Crystal  Case  Functional  Remark  Result
Si(110) covered by a monolayer of hydrogen (one atom bound to each uppermost Si)  reaction Si-H* + aniline → Si-NHPh* + H2, 1.25 nm² surface unit cell  r2SCAN+rVV10  this method missed its lab check on barriers  activation barrier (from the adsorbed state) 2.25 eV; transition-state energy (relative to the separated reactants) 1.76 eV
geminal-silanol-terminated α-quartz SiO2(0001) (9.7 OH nm⁻²)  etch step (*O)2Si(OH)2 + H2O(g) → (*O)Si(OH)3 + *OH (H2O breaking the Si-O back bond, with a neighbouring group of the surface as the proton's relay), 1.44 nm² supercell  HSE06-D3(BJ)//r2SCAN+rVV10 with a CCSD(T) cluster correction  r2SCAN+rVV10 missed its lab check on barriers; a higher saddle may lie on the way  activation barrier (from the adsorbed state) 2.18 eV; transition-state energy (relative to the separated reactants) 1.71 eV; reverse barrier 0.74 eV